{"formula": "TaNb₄V", "sg": "P4/mmm", "xc": "DFT-r2SCAN", "DOS at EF [per eV per atom]": 1.22}
{"formula": "Mn₆FePt", "sg": "P4/mmm", "xc": "DFT-r2SCAN", "DOS at EF [per eV per atom]": 0.53}
{"formula": "TaRuPd₂", "sg": "P4/mmm", "xc": "DFT-r2SCAN", "DOS at EF [per eV per atom]": 0.77}
{"formula": "Ba4LuIr3O12", "sg": "R-3m", "xc": "DFT-r2SCAN", "DOS at EF [per eV per atom]": 0.37}
{"formula": "AgGa₃Al₆", "sg": "Cmc2₁", "xc": "DFT-r2SCAN", "DOS at EF [per eV per atom]": 0.34}
{"formula": "TiZnAl2", "sg": "P4/mmm", "xc": "DFT-r2SCAN", "DOS at EF [per eV per atom]": 0.30}
{"formula": "MgMn₂Au₉", "sg": "P4/mmm", "xc": "DFT-r2SCAN", "DOS at EF [per eV per atom]": 0.35}
{"formula": "CaY₄Sb₅", "sg": "Immm", "xc": "r2SCAN+rVV10", "DOS at EF [per eV per atom]": 0.26}
{"formula": "SrLaAu₂", "sg": "Fm-3m", "xc": "DFT-r2SCAN", "DOS at EF [per eV per atom]": 0.77}
{"formula": "ScIrPdAl", "sg": "F-43m", "xc": "DFT-r2SCAN", "DOS at EF [per eV per atom]": 0.46}
{"formula": "ZrCoIn5", "sg": "P4/mmm", "xc": "DFT-r2SCAN", "DOS at EF [per eV per atom]": 0.40}
{"formula": "MgZn4In", "sg": "F-43m", "xc": "DFT-r2SCAN", "DOS at EF [per eV per atom]": 0.37}
{"formula": "Ba₃Au₃Ga₂", "sg": "Cmcm", "xc": "DFT-r2SCAN", "DOS at EF [per eV per atom]": 0.61}
{"formula": "La₃Sc₂Mg₃", "sg": "Immm", "xc": "DFT-r2SCAN", "DOS at EF [per eV per atom]": 1.10}
{"formula": "PdBe5", "sg": "F-43m", "xc": "DFT-r2SCAN", "DOS at EF [per eV per atom]": 0.15}
{"formula": "Y₂AgIn₂", "sg": "C2/m", "xc": "DFT-r2SCAN", "DOS at EF [per eV per atom]": 0.53}
{"formula": "Sr2CuAu6Al", "sg": "C2/m", "xc": "DFT-r2SCAN", "DOS at EF [per eV per atom]": 0.35}
{"formula": "Mo₂Mn₄Zn₃C₃", "sg": "C2/c", "xc": "DFT-r2SCAN", "DOS at EF [per eV per atom]": 0.14}
{"formula": "MgHf₂Pd₂", "sg": "P4/mbm", "xc": "DFT-r2SCAN", "DOS at EF [per eV per atom]": 0.60}
{"formula": "Sr₂IrIn₂", "sg": "C2/m", "xc": "DFT-r2SCAN", "DOS at EF [per eV per atom]": 0.56}
{"formula": "Ba₁₂Pd₅Ag", "sg": "C2/m", "xc": "r2SCAN+rVV10", "DOS at EF [per eV per atom]": 0.60}
{"formula": "WRu5", "sg": "Amm2", "xc": "DFT-r2SCAN", "DOS at EF [per eV per atom]": 0.86}
{"formula": "MgHfB₄", "sg": "Immm", "xc": "DFT-r2SCAN", "DOS at EF [per eV per atom]": 0.19}
{"formula": "NiPtZn", "sg": "C2/m", "xc": "DFT-r2SCAN", "DOS at EF [per eV per atom]": 0.52}